[PBEsol] monoclinic FeNbO4 (space group P2/c), -1% biaxial strain in the (001) plane (remark: doubtful: the gap is so narrow that the bands may be crossed or inverted): theoretical band gap = 0.12 eV [observed: unstrained FeNbO4 (monoclinic, P2/c): optical gap 2.04 eV (powder, diffuse reflectance)]
[r2SCAN] Ga₂Al₂BAs₅ (space group R3m): formation energy = -0.32 eV per atom
[SevenNet-l3i5 (machine-learned potential)] Rb₂TiBr₅ (space group P4/mmm): elastic constant C44 = 0.86 GPa, Poisson's ratio (Hill average) = 0.369
[rev-vdW-DF2] Al₃B₃N₄As₂ (space group P3m1): formation energy = -0.55 eV per atom
[r2SCAN] Hf3Ru4Zn (space group R-3m), +1% biaxial strain in the (0001) plane: density of states within about 0.2 eV of the Fermi level = 0.457 states/eV per atom, energy relative to the unstrained cell = 3.379 meV/atom, mean in-plane stress, positive in tension = 3.405 GPa
[HISS] NbCo6Ag5 (space group Cmmm): density of states within about 0.4 eV of the Fermi level = 0.294 states/eV per atom, spin polarisation near the Fermi level = 1.93 %, largest spin moment on one atom = 1.994 μB
[r2SCAN] MnFe2Si3 (space group Cmmm): formation energy = -0.18 eV per atom
[PBEsol+U] Cd5MgSTe5 (space group Pmm2): hole mass (harmonic mean over directions) = 0.193 m_e